Q: What does r2SCAN+D3(BJ)-ATM give for CBr3F3Ge (C2/m)?
A: The hole mass (harmonic mean over directions) is 2.009 m_e.

Task: estimate the DFT-HSE06 result for CuAgSbO₃ (Pc) (remark: doubtful).
Answer: hole mass (harmonic mean over directions) 2.349 m_e

Task: estimate the r2SCAN+D3(BJ) result for C₄H₆N₆O₃ (C2/c) (at 4 GPa) (remark: doubtful).
Answer: hole mass (harmonic mean over directions) 3.122 m_e

Task: estimate the r2SCAN+rVV10 result for eriochalcite (H₄CuO₂Cl₂) (remark: doubtful).
Answer: hole mass (harmonic mean over directions) 3.681 m_e

Task: estimate the rVV10 result for C₆H₁₀BrNPbS₂ (P1̄) (remark: doubtful).
Answer: hole mass (harmonic mean over directions) 2.514 m_e

Task: estimate the DFT-r2SCAN result for Au₅ScS₄ (P1̄) (remark: doubtful).
Answer: hole mass (harmonic mean over directions) 0.753 m_e

Task: estimate the DFT-r2SCAN result for CsInS₂ (R3̄m).
Answer: hole mass (harmonic mean over directions) 0.744 m_e

Task: estimate the r2SCAN+rVV10 result for perovskite yttrium orthochromite (+0.8% uniaxial strain along [100]) (remark: not the ground state).
Answer: hole mass (harmonic mean over directions) 2.652 m_e and largest spin moment on one atom 2.824 μB
In the lab, unstrained YCrO3 (orthorhombic perovskite, Pnma) shows an ordered moment of 3 μB (for Cr, neutron diffraction).

Q: What does DFT-PBEsol give for RbNaCu4Cl4I2 (Pm) (remark: doubtful)?
A: The hole mass (harmonic mean over directions) is 2.178 m_e.

Task: estimate the PBEsol+D3(BJ) result for La2PbI2 (R-3m) (+1% biaxial strain in the (001) plane).
Answer: hole mass (harmonic mean over directions) 0.572 m_e

Q: What does rSCAN give for Ba₃HfMn₂O₉ (P3m1)?
A: The hole mass (harmonic mean over directions) is 1.468 m_e and the largest spin moment on one atom is 2.744 μB.

Q: What does r2SCAN+D3(BJ) give for C₈H₁₀N₁₄O₄ (P1̄) (-2% biaxial strain in the (001) plane)?
A: The hole mass (harmonic mean over directions) is 1.660 m_e, the energy relative to the unstrained cell is 0.840 meV/atom and the mean in-plane stress, positive in tension is -0.732 GPa.

Task: estimate the WC result for Y6ScGaN8 (P2/m) (remark: doubtful: the gap is so narrow that the bands may be inverted).
Answer: hole mass (harmonic mean over directions) 0.368 m_e

Q: What does r2SCAN+D3(BJ) give for 1T-platinum disulphide (P3̄m1) (+3% biaxial strain in the (10-10) plane)?
A: The hole mass (harmonic mean over directions) is 0.507 m_e, the energy relative to the unstrained cell is 11.70 meV/atom and the mean in-plane stress, positive in tension is 3.269 GPa.

Task: estimate the DFT-PBEsol result for BaLa2SnO6 (R-3).
Answer: hole mass (harmonic mean over directions) 1.123 m_e, shear modulus (Hill average) 39.67 GPa, Young's modulus (Hill average) 103.7 GPa, elastic constant C11 190.7 GPa and elastic constant C12 94.59 GPa

Q: What does DFT-r2SCAN give for H₄MnO₂Cl₂ (C2/m) (-1.5% uniaxial strain along [001]) (remark: not the ground state; doubtful)?
A: The hole mass (harmonic mean over directions) is 1.950 m_e.

Task: estimate the DFT-PBEsol result for Na₂MgSnSSe₃ (Cm) (remark: doubtful).
Answer: hole mass (harmonic mean over directions) 1.075 m_e

Q: What does r2SCAN+D3(BJ) give for demicheleite-(Br) (BiSBr) (Pnma)?
A: The hole mass (harmonic mean over directions) is 0.930 m_e.

Q: What does LAK give for O1-nickel(IV) oxide (P3̄m1) (-3% uniaxial strain along [0001]) (remark: doubtful)?
A: The hole mass (harmonic mean over directions) is 3.691 m_e.

Task: estimate the DFT (LDA) result for RbMgAs (P4/nmm) (on the lattice of RbMgSb) (remark: doubtful).
Answer: hole mass (harmonic mean over directions) 0.591 m_e

Task: estimate the r2SCAN+rVV10 result for ordered WS₁.₅Se₀.₅ (Cm) (+2.4% biaxial strain in the (100) plane, other dimensions held).
Answer: hole mass (harmonic mean over directions) 0.631 m_e

Q: What does DFT-r2SCAN give for Rb2SrCdBi2 (P-4m2) (remark: doubtful)?
A: The hole mass (harmonic mean over directions) is 0.661 m_e.

Task: estimate the DFT-r2SCAN result for Cd₅OS₄ (I4̄m2).
Answer: hole mass (harmonic mean over directions) 0.352 m_e, shear modulus (Hill average) 16.31 GPa, Young's modulus (Hill average) 45.27 GPa, elastic constant C11 101.5 GPa and elastic constant C12 48.26 GPa

Q: What does DFT-HSE06 give for Cd₃Be₂STe₄ (Cm) (+1.5% shear strain between [010] and [100]) (remark: doubtful)?
A: The hole mass (harmonic mean over directions) is 0.322 m_e.